DFT-r2SCAN run on KCrUO6(NO3) (space group P2_1/c) finished: volume per atom = 16.3 Å^3/atom
an optimally tuned hybrid with spin-orbit coupling run on SrGe3S4 (space group Pm) finished: calculated band gap = 1.23 eV
DD-RSH-CAM with spin-orbit coupling run on La2MgO4 (space group Cmce) finished: calculated excess of the smallest direct bandgap over the fundamental bandgap at the DD-RSH-CAM level = 0.00 eV
r2SCAN+D4 run on HgGe15Si16S48 (space group P1) finished: density = 2.90 g/cm3, signed distance to the hull of all other phases (positive above) = 33 meV per atom
DFT-r2SCAN run on SmAgSi (space group P-62m) (remark: 4f levels left out) finished: calculated band gap = 0.00 eV
DFT-r2SCAN run on NaLi6Au5(123) surface (space group Immm) finished: workfunction = 3.25 eV
an independent-particle absorption spectrum (r2SCAN, shifted to G0W0's gap) run on La2NBr2F (space group Ibam), gap: G0W0, wavelength: 589, thickness: 500 finished: calculated optical absorption edge minus bandgap = 0.83 eV, refractive index n (λ = 589 nm) = 2.08, refractive-index anisotropy at 589 nm = 0.061
r2SCAN+U run on Mg3TiV16O36 (space group P1) finished: volume per atom = 11.4 Å^3/atom
DFT-r2SCAN run on Ca3Mg7Sn4 (space group C2/m) finished: magnetization M = 0.00 Bohr magnetons per atom
DFT-HSE06 run on La15ScGa16O48 (space group R32) finished: calculated band gap with SOC = 5.46 eV, density = 7.13 g/cm3, signed distance to the hull of all other phases (positive above) = 46 meV per atom
DFT-r2SCAN run on MgBeSn2As4 (space group I-4) finished: density = 4.77 g/cm3, signed distance to the hull of all other phases (positive above) = 22 meV per atom, E_coh = 3.23 eV atom⁻¹
DFT-r2SCAN run on Hf2NbB6 (space group P6/mmm) finished: volume per atom = 9.7 Å^3/atom
DFT-r2SCAN run on ReFeSi (space group Pm) (remark: the magnetic order is undecided) finished: magnetization M = 0.33 Bohr magnetons per atom
r2SCAN+rVV10 run on TiSi2O6 (space group C2/c) finished: density = 3.21 g/cm3, signed distance to the hull of all other phases (positive above) = 21 meV per atom, E_coh = 6.64 eV atom⁻¹
r2SCAN+rVV10 run on baddeleyite-type HfO2, no spin finished: enthalpy of formation = -3.86 eV atom⁻¹ [experimental value: HfO2 (monoclinic, P21/c): formation enthalpy = -3.845 eV/atom (298 K)]
DFT-r2SCAN run on Gd24Ga7SbO48 (space group Cm) finished: volume per atom = 14.0 Å^3/atom